When Pd4La2Si4ON (P4/mmm, tetragonal) is calculated with MACE-MPA-0 (machine-learned potential), the elastic constant C44 is 47.23 GPa, the Poisson's ratio (Voigt–Reuss–Hill average) is 0.377, the aggregate compressional wave velocity VP is 5.014 km/s, the S-wave velocity of the polycrystalline material is 2.228 km/s and the elastic-constant Debye temperature TD is 295.2 K. When Ag2HgSnTe4 (Amm2) is calculated with DFT-r2SCAN, the N(E) within ~0.4 eV of EF is 0.297 states/eV per atom and the energy relative to the ordered I-42m structure is 40.92 meV/atom. When Hg3Cd2S2Se3 (Cm, monoclinic) is calculated with DFT-r2SCAN, the ΔHf is -0.43 eV per atom. When CoCu2Sr2O2S2 (I4/mmm, tetragonal) is calculated with MS0 (remark: doubtful: the cells may be in different spin or electronic states, so their differences needn't come from the stated change), the net spin moment is 0.20 μ_B/atom.